First-principles data

At the DFT (r2SCAN) level, RbBa3O2(0 0 1) surface in P2_1/m shows a surface energy of 0.1 J/m².

According to DFT (r2SCAN), Sr2MgSnO6 in Fm-3m has a cell volume per atom of 13 Å³ per atom.

At the r2SCAN+rVV10 level, AlCH in P4/nmm shows a bulk modulus K of 48 GPa.

At the AMSET without the carriers' screening of phonons (r2SCAN's bands fitted to HSE06's, with spin-orbit coupling) level, LiCuAsP3 in P-1 (temperature: 600, bands: hse06, carriers: holes, doping: 19) shows an AMSET-calculated hole mobility μh at 600 K of 65 cm²/Vs, a second-best-axis μp at 600 K computed with AMSET of 61 cm²/Vs, a polar optical phonon (POP) fraction of intrinsic hole scattering at 600 K of 84 %, a hole POP scattering rate at 600 K (undoped crystal) of 26.2 per ps, a hole mobility at p = 10¹⁹ cm⁻³ and 600 K (AMSET) of 45 cm²/Vs and an AMSET electrical conductivity at 600 K for a hole concentration of 10¹⁹ cm⁻³ of 72 S/cm.

At the DFT (r2SCAN) level, TiV2Cu in P4/nmm shows a theoretical density of 6.35 g/cc, an energy above the convex hull of competing phases of 8 meV/atom, a cohesive energy of 4.54 eV atom⁻¹ and a D(EF) of 1.13 per eV per atom.

At the optB88-vdW level, InSn4Sb7 in P-3m1 shows a cell volume per atom of 31 Å³ per atom.

At the r2SCAN, from the Fermi surface level, Sn4SbTe7 in P-3m1 shows an average plasma frequency (r2SCAN) of 2.86 eV.

At the hybrid DFT (HSE06) level, KBO2 in R-3c shows a calculated band-gap energy of 6.0 eV.

At the DFT (r2SCAN) level, B2 W0.5Mo0.5 in Pm-3m shows an imaginary part of the interband dielectric function averaged over 800–2500 nm of 37.0, a mean absorption cross section per unit volume of a small sphere in water at wavelengths from 700 to 1350 nm of 4.7 μm² per μm³ and a mean absorption cross section per unit volume of a small sphere in water at wavelengths from 400 to 700 nm of 9.6 μm² per μm³.

At the hybrid DFT (HSE06) level, Ti2TeO6 in Pbcn (remark: without LO-TO splitting) shows a maximum zone-center phonon frequency (no LO-TO splitting) of 885 cm^-1.

According to DFT (r2SCAN), HgBe3Te4(3 0 -2) surface in C2 has a surface energy of 0.3 J/m².

According to hybrid DFT (HSE06), NdAsSe in Amm2 (remark: 4f levels left out) has a calculated minimum direct band gap of 0.51 eV and a bandgap calculated with spin–orbit coupling (SOC) of 0.50 eV.

According to DFT (r2SCAN), Sr2OCl2 in Ibam (remark: or more) has a mh* along the heaviest direction of 50 m_e.

At the hybrid DFT (HSE06) level, HgCd3Se8 in R-3 shows a calculated band-gap energy of 1.1 eV.

According to r2SCAN+rVV10, Ga3AsS3(11-20) surface in R3m has a surface energy of 0.7 J/m².

According to r2SCAN+rVV10, ordered In0.75Ga0.25Sb in I-42m has a r2SCAN Boltzmann-transport lattice thermal conductivity κl along the best-conducting direction at 300 K of 11.94 W/(m K).